[DFT-HSE06] BaxSr1−xO (x = 0.369) in Fm-3m, No. 225, random solid solution: computed E_g^SOC = 3.97 eV
[DFT-HSE06] HgxZn1−xTe (x = 0.114) in F-43m, No. 216, random solid solution: computed E_g^SOC = 1.70 eV, computed bandgap bowing coefficient b = 0.78 eV